rocksalt (RS) Al₀.₆₇Sc₀.₃₃N supercell with 12.5 substitutional Ca atoms per 100 cation sites and 4.17 compensating vacancies per 100 N sites, relaxed lattice parameters and positions (zero stress), one Al₂₆Sc₁₆Ca₆N₄₆ SQS, no configurational averaging
functional: HSE06 on r²SCAN+rVV10 geometries
remark: not checked against measurements
ΔEv relative to wurtzite (anion alignment): 0.52 eV
conduction-band offset relative to the wurtzite phase, aligned at the anions: 0.01 eV

layered hexagonal (held flat) Al0.67Sc0.33N with Hf on 6.25% of the cation sites and compensating vacancies on 2.08% of the cation sites, stress-free, one quasi-random Al28Sc16Hf3N48 cell
functional: HSE06 on r²SCAN+rVV10 geometries
remark: not checked against measurements
ΔEv relative to wurtzite (anion alignment): 0.53 eV
conduction-band offset relative to the wurtzite phase, aligned at the anions: -0.53 eV